First-principles data

1. nitrogen ingress at the (111) face of platinum, the most weakly bound atom of an adsorbed layer of 10.6 N atoms/nm² (5 per cell), with the others left on the surface, from its most stable site on the surface to that up to 2.15 Å deep: RPBE + harmonic transition-state theory on rescaled rev-vdW-DF2 geometries and vibrations (remark: not checked against measurements; metastable, as a structure with two adatoms bonded lies lower) log₁₀(k/s⁻¹) at 200 °C -2.4, log₁₀(k/s⁻¹) at 300 °C 0.3, log₁₀(k/s⁻¹) at 400 °C 2.2
2. tetragonal copper dialuminide (space group I4/mcm), freestanding 1.1-nm-thick (100)-oriented thin film, 11 atomic layers, both faces Al-terminated and cut 1.09 Å above the next Al layer, with 3.5 H atoms/nm² adsorbed in an ordered layer on the top face, 300 K, current along [010]: RPBE on rescaled r2SCAN geometries (remark: not checked against measurements; partly reconstructed from the ideal cut) ballistic conductance per unit width G/W 9.64 G₀/nm, ballistic Landauer conductance per cross-sectional area G/A 0.666 ×10¹⁵ S/m², per-area ballistic conductance ratio (G/A)/(G/A)_bulk 0.706, bulk-normalized conductivity (CRTA, same τ as bulk) 0.533, ballistic conductance relative to the clean film along the same crystal direction 0.756
3. α-cristobalite SiO2(101) with 4.9 single silanols per nm², band of the bend of OH bonded to Si (mixed with the Si-O stretch of OH bonded to Si; motion of the slab's own bonds; the lower in wavenumber of 2 such; 2 modes per cell) at the reacting site after the step Hf-O-H* + HfCl4 → Hf-O-HfCl3* + HCl (earlier: HfCl4 binds at O-H and loses Cl as HCl, then H2O replaces the grafted group's Cl with OH, releasing HCl (three times)), 1.6 nm² cell: rev-vdW-DF2 (remark: such values missed their lab check in r2SCAN+rVV10; the product may have lower forms) intensity-weighted centroid of the harmonic frequencies 851 cm⁻¹
4. HCOOH* → CHOH* + O* on Ru(0001) with 3.1 nm⁻² of preadsorbed N,N'-dimethylacetamidinate, 1.59 nm² cell, Me-amd: N,N'-dimethylacetamidinate: r2SCAN+rVV10//rev-vdW-DF2 (remark: the same calculation in rev-vdW-DF2 missed its lab check on clean surfaces' barriers; an adsorbed state may be short-lived) reverse barrier referenced to the products adsorbed separately 1.67 eV
5. zinc blende Si0.5Ge0.5, nearest-neighbor Va_{Si}–P_{Si} pair, an ordered alloy, net spin 0 μB at charge +1 and 1 μB at charge 0: HSE06 + one-dimensional multiphonon theory (remark: the same atoms are lower as another defect; the spin is unsure; from an extrapolated curve; such values missed their lab check badly, and real capture can be far faster) direct nonradiative multiphonon hole capture cross section at room temperature, initial charge state 0 3.7e-14 cm², direct nonradiative multiphonon hole capture cross section at T = 150 K, initial charge state 0 4.7e-14 cm², direct nonradiative multiphonon hole capture cross section at T = 450 K, initial charge state 0 2.9e-14 cm², hole capture coefficient Cp at room temperature by direct multiphonon capture, initial charge state 0 6.3e-07 cm³/s, apparent activation energy Eσ for hole capture at charge 0, from the cross-section near 300 K -0.01 eV
6. bare Ir(111), ordered monolayer of the phosphonic acid C8H19O3P (R-PO(OH)2 → RPO3* + H2, R = octyl), 3.93 molecules per nm², 1 per cell: rev-vdW-DF2 (remark: this kind of calculation missed its lab check; such tilts were far too large) angle between the chain axis and the surface normal 46 deg
7. MgO(111) after hydroxylation, with a bridging OH density of 13.1 nm⁻², etch step *Mg + *OH + HF(g) + NH3(g) → *Mg-F + H2O(g) + NH3(g) (HF turning OH into H2O, with NH3 as the proton's relay), 0.91 nm² cell: r2SCAN+rVV10 HOMO level of the slab before the etch step (E_vac = 0) -3.81 eV, lowest unoccupied level of the slab relative to the vacuum level before reaction -0.59 eV
8. diamond-cubic Ge (space group Fd-3m), Ga on Ge's site next to S on Ge's site, net spin 1 μB at charge 0 and 0 μB at charge -1: HISS (remark: it has rearranged away from the named sites; one vibration describes it poorly; such barriers missed their lab check, and real ones can be far lower) classical electron capture barrier at charge 0 from the configuration coordinate diagram 0.04 eV
9. amorphous ternary oxide containing indium and gallium in a mole ratio of 1 to 5, O atom (bonded to 3 Ga; to 2 Ga without the defect; 3.98 Å from the defect) at interstitial H (charge +1; as a hydroxyl; nearest metals Ga at 2.5 Å, Ga at 2.6 Å, In at 2.8 Å, Ga at 2.8 Å and Ga at 2.8 Å): HSE06 on r2SCAN geometries (remark: such values missed their lab check; a learned potential made the glass; includes a lasting rearrangement of the glass) C_Q(¹⁷O) 5.34 MHz
10. subsurface oxygen occupying an interstitial position in Al-terminated NiAl(100), the most weakly bound atom of an adsorbed layer of 10.6 O atoms/nm² (7 per cell), with the others left on the surface, most stable site up to 2.15 Å deep: rev-vdW-DF2 (remark: the layer reconstructs the surface, and other reconstructions may be lower; a whole plane shifted sideways, so it may depend on the slab's size; metastable, as a structure with a displaced host atom lies lower) largest shift in a host atom's position caused by all oxygen atoms in the cell 2.09 angstrom, energy needed to deform the host lattice to accommodate all O atoms in the cell 4.71 eV
11. Si(111), with one CH3 on each top Si atom, surface Si atom (bonded to C and 2 Si, and to O of the adsorbate; 1.6 Å below the adsorbate-free surface's top heavy atom) beside reacted RuO4 (split into HORu (with H from the slab, on C) and 3 × O (on Si)), coverage 0.87 per nm²: r2SCAN+rVV10 (remark: other products may be lower) r(Si-C) 1.88 angstrom, shortest Si–Si bond length 2.32 angstrom, maximum bond distance r_max(Si–Si) 2.34 angstrom, Si–O bond length to the adsorbate 1.70 angstrom
12. Mo_Sn-doped Zn2SnO4 (P4122) at 25% site fraction, 3.1×10²¹ Mo/cm³, periodic array of neutral dopants, at the undoped r2SCAN lattice, no spin-orbit coupling: HSE06 on r2SCAN geometries (remark: not checked against measurements) calculated EC − EV of the undoped host 3.228 eV
13. the reaction Rh(acac)(cod)* → Rh(cyclo[CH2CH2CHCHCH2CHCHCH])(acac)* + H* on Rh(111) precovered with 7.6 O per nm², 1.57 nm² cell, acac: acetylacetonate, cod: 1,5-cyclooctadiene: harmonic transition-state theory on r2SCAN+rVV10//rev-vdW-DF2 (remark: the same calculation in rev-vdW-DF2 missed its lab check on clean surfaces' barriers; the layer rearranges into a higher form than its reference, and a lower one may exist; the layer has a lower arrangement that the search missed; the search may have missed a lower arrangement of the layer; the slab's lower magnetic state isn't used; may be too fast, as any rise to the separated fragments isn't counted) log₁₀ of the forward rate constant kf (s⁻¹) at 200 °C -3.6, log₁₀ of the forward rate constant kf (s⁻¹) at 300 °C -0.7, log₁₀ of the forward rate constant kf (s⁻¹) at 400 °C 1.3
14. tetragonal P42/nmc ZrO2 with La and V substituting 3.12% and 3.12% of the cations, respectively, stress-free, one quasi-random Zr30LaVO64 cell: r2SCAN+rVV10 effective coordination number of La 7.9, mean interatomic distance from La to its bonded neighbors 2.405 angstrom, effective coordination number of Zr 6.6, mean interatomic distance from Zr to its bonded neighbors 2.150 angstrom, effective coordination number of V 4.0, mean interatomic distance from V to its bonded neighbors 1.738 angstrom
15. ordered Hf0.5Zr0.5O2 (space group Pc), C_{O}, on the O site with 2 Hf + 2 Zr neighbours at a mean 2.19 Å, net spin 0 μB at charge +2 and 1 μB at charge +1, in a metastable form at charge +2: HSE (remark: one charge is never the lowest (negative U); such values missed their lab check) PL FWHM (0 K, electron capture, initial charge +2) 0.55 eV
16. clean β-Si3N4(0001) surface, C atom (bonded to H and 2 C; C-C 1.38 to 1.42 Å) of intact adsorbed HfCp(NMe2)3, coverage 0.67 per nm²: r2SCAN+rVV10 (remark: the surface is metastable, as it has a lower form; partly dissociated, with a bond stretched by over 18%; at best metastable, as a reacted form is lower) r(C-H) 1.08 angstrom, height above the topmost non-hydrogen atom of the adsorbate-free surface 3.2 angstrom
17. amorphous ternary oxide containing indium and gallium in a mole ratio of 1 to 2, O atom (of a hydroxyl; neighbours Ga at 1.86 Å (which has 4 O), Ga at 1.88 Å (5 O); H at 0.994 Å; 0.99 Å from the defect) at interstitial H (charge +1; as a hydroxyl; nearest metals Ga at 2.5 Å, Ga at 2.6 Å, Ga at 2.8 Å, Ga at 2.9 Å and In at 3.1 Å): r2SCAN with a full core hole (remark: such values missed their lab check; a learned potential made the glass; includes a lasting rearrangement of the glass) E_onset(with defect) − E_onset(without defect) for the same atom's O K-edge absorption 1.70 eV, defect-induced shift of the same atom's O K-edge absorption centroid 1.43 eV
18. bare GaN(10-10), surface Ga atom (bonded to 3 N, and to C of the adsorbate; 0.1 Å above the adsorbate-free surface's top heavy atom) beside reacted AlMe2(OiPr) (split into C4H10AlO (on Ga and N) and CH3 (on Ga)), coverage 1.01 per nm²: PBEsol ΔSCF on r2SCAN+rVV10 geometries (remark: its lab check passed, but had no case like this; other products may be lower) ΔEB(Ga 2p3/2) relative to the substrate line -0.05 eV
19. monoclinic zirconia (space group P21/c), Ir_{Zr}, net spin 1 μB at charge -2 and 0 μB at charge -3: DD-r2SCAN (remark: one charge is never the lowest (negative U); the host also self-traps holes; such values missed their lab check) emission FWHM at 0 K for hole capture in charge state -3 0.47 eV
20. Pt atom dissolved interstitially in amorphous TiB2, relaxed from the largest voids, mean over sites: r²SCAN (remark: a learned potential made the glass) QB(Pt) at the TS of the lowest-Ea hop -0.89 e, volume of the Bader basin of Pt at the easiest hop's saddle 19.4 Å³, Pt magnetic moment at the saddle point of the easiest hop 0 Bohr magnetons, shortest interatomic distance to Pt at the saddle point of the minimum-barrier jump 2.09 angstrom
21. gaseous Si(NMe2)2(OH), name: bis(dimethylamido)(hydroxo)silicon: G0W0@ωB97X-D3(BJ)//ωB97X-D3(BJ) (remark: not checked against measurements) binding energy of occupied level 13 counted down from the HOMO, degenerate levels counted once 15.4 eV, binding energy of occupied level 14 counted down from the HOMO, degenerate levels counted once 15.6 eV, binding energy of occupied level 15 counted down from the HOMO, degenerate levels counted once 16.0 eV, binding energy of occupied level 16 counted down from the HOMO, degenerate levels counted once 16.5 eV, binding energy of occupied level 17 counted down from the HOMO, degenerate levels counted once 18.0 eV, binding energy of occupied level 18 counted down from the HOMO, degenerate levels counted once 20.2 eV
22. near-interface Si_C defect in SiO2/4H-SiC(11-20), 6.8 Å into the 4H-SiC from interface 1, at a site bonded to 4 Si: HISS (remark: one site in one model; the same calculation in HSE06 missed its lab check) effective correlation energy U for defect charge q = +1 0.54 eV
23. orthorhombic iridium monosilicide (space group Pnma), vacancy-mediated Zr diffusion, on Ir's site, paired with a vacancy of Ir, axes b < a < c: r²SCAN net atomic charge of Zr from Bader analysis, lowest-energy state 1.69 e, m_Zr, lowest-energy state 0 Bohr magnetons, ΔV_rel (ground state) 3.9 Å³, minimum Zr-Si distance in the ground state 2.60 angstrom, minimum Zr-Ir distance in the ground state 2.74 angstrom
24. TiO2 (anatase, (101) surface, no adsorbates), ordered monolayer of the carboxylic acid C12H24O3 (R-COOH → RCOO* + H*, R = 11-hydroxyundecyl, H* on a surface anion): BEEF-vdW on rev-vdW-DF2 geometries (remark: this kind of calculation missed its lab check) packing density with the lowest energy per molecule among 2.58, 3.45 and 5.17 3.45 molecules/nm²
25. gaseous La(NH2)(NEtMe)2, name: amidobis(ethylmethylamido)lanthanum: binary-encounter-Bethe (BEB) theory on Hartree-Fock orbitals with an ωB97M-V threshold (remark: not checked against measurements) maximum total electron ionization cross section σ_max 29.3 Å², electron ionization (EI) cross-section peak energy 74 eV
26. AlN(0001), with three F for every four top Al atoms, C atom (in C2H5Zn; bonded to 2 H, C and Zn) of reacted ZnEt2 (split into C2H5Zn (on F) and C2H5 (on Al)), coverage 1.00 per nm²: r2SCAN+rVV10 (remark: the slab has an unscreened polarization field; other products may be lower) r(C-H) 1.09 angstrom, d(C–C) 1.53 angstrom, r(C-Zn) 1.92 angstrom, height above the topmost non-hydrogen atom of the adsorbate-free surface 3.1 angstrom
27. adsorbate-free In2O3(111) in the bixbyite structure, reacted SiH2Cl2 (split into ClH2Si (on O) and Cl (on In)), coverage 0.56 per nm²: r2SCAN on r2SCAN+rVV10 geometries (remark: other products may be lower) adsorbate-induced VL shift vs. the surface before adsorption -0.05 eV
28. amorphous In-Ga-Zn-O (In:Ga:Zn = 1:4:1), Zn atom (bonded to 5 O; 3.87 Å from the defect) at an O vacancy holding one H (charge -1; as H on metal; the missing O was bonded to 1 In and 2 Ga; nearest metals In at 1.7 Å, Ga at 1.9 Å, Ga at 1.9 Å, Ga at 3.2 Å and Ga at 3.6 Å): LAK on r2SCAN geometries (remark: such values missed their lab check; a learned potential made the glass; metals trap two of the electrons, and in HSE06 such forms are almost never as stable as charge +1) C_Q(⁶⁷Zn) 18.8 MHz
29. HCOOH adsorbed on bare Ti(0001), coverage 0.84 per nm², reacted: split into CHO2 (on Ti) and H (on Ti), 1 O-H bond opened: rev-vdW-DF2 (remark: the same calculation in r2SCAN+rVV10 missed its lab check; the program warned about an electronic state; other products may be lower) reactive adsorption energy E_ads vs. gas-phase adsorbate (more negative = stronger binding) -5.49 eV
30. amorphous ternary oxide containing indium and zinc in a mole ratio of 1 to 1, In atom (bonded to 6 O; 3.71 Å from the defect) at an O vacancy (charge +2; the missing O was bonded to 2 In and 2 Zn; nearest metals Zn at 2.1 Å, In at 2.3 Å, Zn at 2.5 Å, In at 3.0 Å and In at 3.6 Å): HSE06 on r2SCAN geometries (remark: such values missed their lab check, which had only other elements; a learned potential made the glass; includes a lasting rearrangement of the glass) ¹¹⁵In C_Q 163 MHz
31. reaction MoO2(acac)2* → MoO2(acac)* + acac* on Mo(321) precovered with 5.4 CH3 per nm², 1.67 nm² cell, acac: acetylacetonate: harmonic transition-state theory on r2SCAN+rVV10//rev-vdW-DF2 (remark: the same calculation in rev-vdW-DF2 missed its lab check on clean surfaces' barriers; the layer rearranges into a higher form than its reference, and a lower one may exist; the barrier may be far too high, as the path may not begin at the reactant's lowest pose; the search may have missed a lower arrangement of the layer; DFT didn't follow the whole path; may be too fast, as any rise to the separated fragments isn't counted) log₁₀ of the forward rate constant kf (s⁻¹) at 200 °C -2.8, log₁₀ of the forward rate constant kf (s⁻¹) at 300 °C 0.0, log₁₀ of the forward rate constant kf (s⁻¹) at 400 °C 2.0
32. 4H-silicon carbide (space group P63mc), nearest-neighbor Va_{C}–B_{C} pair, on the quasi-cubic site of C and the quasi-cubic site of C, net spin 0 μB at charge +1 and 1 μB at charge 0: HSE mass-weighted displacement ΔQ between charge states +1 and 0 1.80 amu^½ Å, maximum ionic displacement between the +1 and 0 charge states 0.17 angstrom